Crystal & Symmetry & Case & Functional & Remark & Result \\
\hline
Ru substituting for Co at the coincidence interface of Si-terminated CoSi2(111) with two sheets of graphene & - & interfacial area of 1.10 nm² per solute, 3:7 surface-cell matching, rotated 10.9°, strains of 0.1% and 0.1% applied to the graphene & RPBE+D4 & not checked against measurements; an idealized interface, with no sites tried inside the graphene & segregation energy from a substitutional site in bulk CoSi2 (negative if bound) (most stable site) -0.58 eV \\
short-circuited TaN(111)/Pca2_1-Hf0.5Zr0.5O2(001)/TaN(111) heterostructure with each electrode terminated by its Ta plane & - & 8 cation planes thick, ordered alloy, rock-salt TaN strained to fit the film, abrupt single-domain model, polarization counted from cubic fluorite, with 1/2 O removed and 1/2 N added for each outermost cation at its top interface, at the bottom electrode & PBEsol on r2SCAN+rVV10 geometries & the same calculation in r2SCAN+rVV10 missed its lab check; an electrode reconstructed; a band edge is near the Fermi level in r2SCAN+rVV10, so carriers may spill into the film; electrons in the film probably pin an interface's barrier; includes any change in the interface's bonding & change in the electron barrier on polarization switching (pointing away from the electrode minus toward it) -0.83 eV \\
thermal ALD of CuAl2 on Al/Cu-terminated θ-CuAl2(101) from Cu(P(CH3)3)Cp, then AlI3, then H2 & - & doses: 10 Pa for 2 s then 100 Pa for 10 s then 100 Pa for 10 s, with 5 s purges & a mean-field microkinetic model on optB88-vdW//rev-vdW-DF2 (worse than guessing on published processes) & this model missed its lab check; the precursor already loosens a ligand as it lands; the model has no sink for the precursor's carbon, so any that stays limits growth; saturation is unsure, as dense layers rebuild the surface; self-limited growth, off the film's composition, with solid C favoured & net Al growth per cycle (200 °C) 0.00 atoms/nm²; net Cu growth per cycle (200 °C) 0.16 atoms/nm²; net Al growth per cycle (300 °C) 0.00 atoms/nm²; net Cu growth per cycle (300 °C) 3.0 atoms/nm² \\
reaction Ni(EtCp)2* → Ni(EtCp)* + (EtCp)* on Ni(111) & - & - & optB88-vdW//rev-vdW-DF2 & the same calculation in rev-vdW-DF2 missed its lab check; only an estimate, as no saddle converged & activation barrier from the adsorbed reactant 0.60 eV; energy of the transition state relative to the gas-phase reactant -1.41 eV \\
wurtzite AlN & P63mc & Au on Al's site, neutral, 2 unpaired electrons, 1e20 defects/cm³ & PBEsol (partly with r2SCAN force constants) + T-matrix and Boltzmann transport & the same calculation in r2SCAN missed its lab check; leaves out scattering by the defect's spin or reorientation; rough, as its electronic state depends on the k-points; sensitive to a small gap between the defect's levels & lattice thermal conductivity at 300 K (perpendicular to c) 75.5 W/(m K); lattice thermal conductivity at 300 K (along c) 88.2 W/(m K) \\
In substituting for Hf near the a-HfO2/a-InGa3Zn2O8 interface & - & within a-HfO2, 0.6 Å beyond interface 2, first shell of 6 O & DFT-HSE06 & one site in one model; includes a wider rearrangement of the stack; involves a charge at which the stack's own anions bond to each other; not converged with the cell's size; this method missed its lab check & transition level above valence band of amorphous InGa3Zn2O8 (+1/-1) 1.61 eV; transition level below conduction band of amorphous InGa3Zn2O8 (+1/-1) 1.25 eV; transition level above valence band of amorphous HfO2 (+1/-1) 1.54 eV; transition level below conduction band of amorphous HfO2 (+1/-1) 4.02 eV \\
argutite (GeO2) & - & nitrogen atom occupying an oxygen lattice site (NO), total magnetic moment 0 μB for q = +5 and 1 μB for q = +4, metastable configuration at q = +4 & HISS & it has rearranged away from the named sites; the same atoms are lower as another defect; an unsure charge correction; from an extrapolated curve; such values missed their lab check & relaxation energy (charge +4, from the geometry of charge +5) 1.60 eV; Huang Rhys factor (charge +4, from the geometry of charge +5) 33 \\
glassy GeS2 & - & one Cl2 molecule, most favorable site in one cell, center to nearest glass atom 3.15 Å before insertion, shortest contact after insertion 3.07 Å for Cl–S & r2SCAN+rVV10 & not checked against measurements; a learned potential made the glass; for the intact gas, which may also react with the glass & solution energy (from the free gas, negative if bound) -0.57 eV; zero-point correction to the solution energy 0.02 eV \\
a-In-Zn-O (cation ratio In:Zn = 1:1) & - & O atom (neighbours Zn at 1.97 Å (which has 3 O), Zn at 2.13 Å (5 O), Zn at 2.13 Å (4 O), In at 2.17 Å (6 O), Zn at 2.50 Å (5 O); 2.51 Å from the defect) at an O vacancy with one H 2.3 Å away (charge -1; as H on metal; the missing O was bonded to 1 In and 3 Zn; the metals nearest to the vacant site are In at 1.5 Å, Zn at 1.7 Å, Zn at 1.9 Å, Zn at 2.4 Å and Zn at 3.4 Å) & HSE06 ΔSCF on r2SCAN geometries & not checked against measurements; a learned potential made the glass; it may ionize in a larger cell; metals trap two of the electrons, and in HSE06 such forms are almost never as stable as charge +1; without the cell's charged background, about 0.2 eV higher per unit of positive charge & core-level O 1s binding-energy shift (relative to its element's mean in the defect-free film) -0.27 eV \\
Cu(dmap)2 adsorbed on Al/Cu-terminated η2-CuAl(001) (axes b < c < a) & - & dmap: 1-dimethylamino-2-propoxide & rev-vdW-DF2 & this method missed its lab check & adsorption energy (negative if bound) -5.00 eV; formation energy (against Cu(s), CH4(g), H2O(g), NH3(g) and H2(g)) 5.53 eV \\
HfSiO4 & I41/amd & B on Si's site next to P on Si's site, in its lowest form at each charge & DFT-HSE06 & not checked against measurements & relaxation volume (charge +1, Fermi level at the valence band top) -7.4 Å³; relaxation volume (charge +1, Fermi level at the conduction band bottom) -3.5 Å³ \\
O-doped 4H-SiC (P6₃mc, 1.3×10²¹ cm⁻³, 2.78% of Si sites substituted) & - & periodic array of neutral dopants, site beside 4 C (hexagonal), at the undoped r2SCAN lattice, second-lowest competing form, site symmetry m & DFT-r2SCAN & not checked against measurements & energy relative to the preferred form with site symmetry m 0.04 eV; mean nearest-neighbor distance of O 2.005 Å; shortest nearest-neighbor distance of O 1.560 Å; longest nearest-neighbor distance of O 2.469 Å; displacement of O from the lattice site 0.46 Å; magnetic moment per dopant 2 μB \\
bare WC(0001), ending in W & - & ordered monolayer of the thiol C8H18S (R-SH → RS* + ½ H2, R = octyl) & optB88-vdW on rev-vdW-DF2 geometries & not checked against measurements; a small difference, which magnifies errors & reaction energy per added molecule (on going from 3.90 to 4.55 per nm², negative if favourable) -2.9 eV; reaction energy per added molecule (on going from 4.55 to 5.47 per nm², negative if favourable) -1.6 eV \\
oxygen vacancy in amorphous In–W–Zn–O (In:W:Zn = 3:1:2) & - & mean value over the sites & DD-PBE0 & a learned potential made the glass; not checked against measurements; single trapped electrons weren't searched, and may be lower in hybrids; at some sites another trap is over 1 eV lower & transition level below conduction band (+2/0, with both charges kept at one site) 0.80 eV \\
adsorbed Si2H6 on the Ni-terminated δ-phase Ni2Si(100) slab (lattice parameters b < a < c) with a preadsorbed Si coverage of 13.4 nm⁻² & - & A = 1.05 nm² & rev-vdW-DF2 & - & net Bader charge on the adsorbate -0.03 e; work function change on adsorption -0.12 eV; highest harmonic wavenumber of the adsorbate 2159 cm-1 \\
amorphous Ga-Zn oxide (Ga:Zn = 1:5) & - & O atom (neighbours Ga at 1.86 Å (which has 4 O), Zn at 2.00 Å (4 O), Zn at 2.01 Å (4 O), Zn at 2.16 Å (4 O)), defect-free, quenched sample 3, 1 eV broadening, energy scale calibrated to ZnO's measured peak & r2SCAN with half a core hole & such values missed their lab check; a learned potential made the glass & onset of the O K-edge absorption (where the cross-section reaches 0.25 Mb) 531.99 eV; centroid of the O K-edge absorption (over 528 to 548 eV) 538.97 eV; peak energy of the O K-edge absorption (1st of 3 peaks) 534.5 eV; peak energy of the O K-edge absorption (2nd of 3 peaks) 537.4 eV; peak energy of the O K-edge absorption (3rd of 3 peaks) 542.6 eV \\